DFT results

Calculations on As on Si's site next to B on Si's site in α-quartz SiO2 (P3221) (charge -1, spin 1/2, about C1 symmetry, nucleus: O with 1 B at 1.49 Å and 1 As at 1.77 Å, 1.77 Å from the atom with the most spin) with PBEsol on HSE06 geometries (remark: this charge is never the stable one) yield an isotropic ¹⁷O hyperfine coupling a of -56.4 MHz, an axial ¹⁷O hyperfine coupling b (A∥ = a + 2b) of -47.7 MHz, a quadrupole coupling eQVzz/h of ¹⁷O of -6.93 MHz and a net spin on the atom (in its Voronoi cell) of 0.269 electrons. With r²SCAN on HSE06 geometries, we obtain for a Ni-for-Hf substitution in m-hafnia (charge 0, spin 1, about C1 symmetry, nucleus: O with 1 Ni at 2.08 Å and 3 Hf at 2.09 to 2.20 Å, 2.08 Å from the atom with the most spin) (remark: the ground state is unsure; in a test radical the isotropic part was over 25% off the all-electron value) an isotropic ¹⁷O hyperfine coupling a of -29.4 MHz and an axial ¹⁷O hyperfine coupling b (A∥ = a + 2b) of -7.02 MHz. With DD-PBE0 on HSE06 geometries, we obtain for an Al vacancy in alpha-aluminum oxide (R-3c, #167) (charge 0, spin 3/2, about C3 symmetry, nucleus: O with 4 Al at 1.86 to 2.08 Å, 2.29 Å from the atom with the most spin, mean of 3 alike) (remark: the ground state is unsure) an isotropic ¹⁷O hyperfine coupling a of -12.1 MHz, an axial ¹⁷O hyperfine coupling b (A∥ = a + 2b) of -7.64 MHz, a quadrupole coupling eQVzz/h of ¹⁷O of 3.33 MHz and a net spin on the atom (in its Voronoi cell) of 0.129 electrons.